Computed values

Within r2SCAN with HSE06 band edges, the La vacancy in α-WLa2O6 (Wyck. 2a, frac. coords. 0 0.04 0, most defect-favoring growth limit) (remark: further charges may be stable) is found to have a defect formation energy ΔH_D,q (q = +3, E_F = E_V) of 0.59 eV, a defect formation energy ΔH_D,q (q = +2, E_F = E_V) of 1.15 eV, a defect formation energy ΔH_D,q (q = +1, E_F = E_V) of 2.39 eV, a defect formation energy ΔH_D,q (q = 0, E_F = E_V) of 3.87 eV, a defect formation energy ΔH_D,q (q = -1, E_F = E_V) of 5.44 eV and a defect formation energy ΔH_D,q (q = -2, E_F = E_V) of 7.16 eV.
The (20-1) face of Ag2VO6P (#12) (outermost layer Ag2O, subsurface 3 O) was studied in r²SCAN, where its outward displacement of the outermost Ag atoms relative to the slab centre equals -0.48 angstrom and its outward displacement of the outermost O atoms relative to the slab centre equals 0.00 angstrom.
Within r2SCAN+U, the (001) surface of Ca3Mn2O6 (I4/mmm) (ending in Ca over O, from the bulk band edges) is found to have a CBM depth below vacuum of 2.00 eV.
Within r2SCAN+U+rVV10, NiIBr4 (#15) is found to have a layer exfoliation energy of 14.2 meV/Å^2, a layer exfoliation energy (ΔE_exf) of 56 meV/atom, a Fermi-level DOS of the isolated layer of 0.32 per eV per atom and a monolayer work function of 6.55 eV.
Within r2SCAN+rVV10 with HSE06 band edges, a substitutional Cr impurity at the Ge site in Ge4Se3S (#2) (2i site at (0.24, 0.62, 0.62), under the growth conditions most favorable for the defect) is found to have a defect formation energy ΔH_D,q (q = +1, E_F = E_V) of 1.13 eV, a defect formation energy ΔH_D,q (q = 0, E_F = E_V) of 1.37 eV, a defect formation energy ΔH_D,q (q = -1, E_F = E_V) of 2.51 eV and a defect formation energy ΔH_D,q (q = -2, E_F = E_V) of 4.12 eV.
Within r2SCAN with HSE06 band edges, a native O interstitial in CaAs2O6 (#162) is found to have a zero-phonon energy for electron capture at a centre of charge +1 of 3.99 eV, a Franck–Condon relaxation energy on electron trapping by the +1 charge state of 1.48 eV, a mean phonon energy ħω for electron capture at q = +1 of 66 meV, a HR factor S, lower limit (e⁻ capture, charge state +1) of 22.5, a classical barrier height E_b for radiationless electron capture at defect charge +1 of 1.06 eV and an E_em (radiative e⁻ capture, initial charge +1) of 2.51 eV.
Within DD-RSH-CAM, a substitutional Cl impurity at the O site in Lu3B5O12 (#53) (site multiplicity 4, Wyckoff letter h, frac. coords 0 0.24 0.07) is found to have a transition level ε(+1/-1) measured from the VBM of 7.15 eV and a transition level ε(+1/-1) measured down from the CBM of 1.84 eV.
Within DD-RSH-CAM, a substitutional Li impurity at the Sr site in Sr4SeS3 (#12) (Wyckoff site 4i, x = 0.37, y = 0, z = 0.13) (remark: further charges may be stable) is found to have a transition level ε(+2/+1) measured from the VBM of 0.64 eV, a transition level ε(+2/+1) measured down from the CBM of 3.41 eV, a transition level ε(+1/-1) measured from the VBM of 0.78 eV and a transition level ε(+1/-1) measured down from the CBM of 3.27 eV.
Ag2Mn3V3O12 (C2/c) was studied in r²SCAN, where its magnetization equals 0.67 T.
Within r2SCAN with HSE06 band edges, a substitutional F impurity at the O site in Zr3Lu4O12 (#1) (1a (0.07, 0.6, 0.9)) is found to have a number of unpaired electrons per defect of charge +1 of 0.00, a number of unpaired electrons per defect of charge 0 of 1 and a number of unpaired electrons per defect of charge -1 of 0.00.
Within HSE06 on a learned potential's paths, Sr vacancy (V_{Sr}) diffusion in wesselsite (CuSrSi4O10) (ion charge: 2, path: the easiest) is found to have an E_m of 2.81 eV.
Within r²SCAN, the (010) surface of RbEr2Cu3S5 (Cmcm) (ending in RbS2 over 2 Cu, from the bulk band edges) (remark: 4f levels left out) is found to have a CBM depth below vacuum of 2.59 eV.
A substitutional N impurity at the S site in SnCuEr3S7 (#173) (2b site (1/3, 2/3, 0.82)) was studied in DD-RSH-CAM (remark: further charges may be stable; 4f levels left out), where its transition level ε(0/-1) measured from the VBM equals 1.47 eV and its transition level ε(0/-1) measured down from the CBM equals 1.40 eV.
The (010) face of MnCs4As2S8 (#2) (outermost layer Cs, subsurface 2 S) was studied in r2SCAN+rVV10, where its surface energy equals 0.26 J/m2.
Within r²SCAN, Cu2BaO3 (#65) is found to have a computed electronic band gap of 0.98 eV.
The neutral O vacancy in CaBa2B6O12 (#148) (18f (0.04, 0.21, 0.41), under oxygen-rich growth conditions) was studied in r²SCAN, where its E_f (unrelaxed) equals 6.92 eV and its change in total magnetization equals 0.0 μ_B.